DFT results

initially bare Si0.5Ge0.5(100), with buckled dimers (p(2×2)), after adsorbing 3.3 F per nm², lateral cell area of 1.23 nm² | r²SCAN+rVV10 (remark: one random arrangement of the alloy) | number of severed backbonds in the slab cell: 0.0
isolated slab with 8 metal-atom layers built from bulk ferroelectric Pca21 Hf0.5Zr0.5O2 in the (111) orientation, polar axis c, Hf and Zr in alternate planes, in-plane lattice relaxed, with areas as cut, bare | one-shot HSE06 on r²SCAN+rVV10 orbitals and geometries (remark: not checked against measurements; includes the effect of the field from its faces' net charge) | surface excess energy per unit area relative to the parent crystal, averaged over both sides: 1.355 J/m^2 | ΔE vs. bulk monoclinic (P21/c): 306.0 meV per cation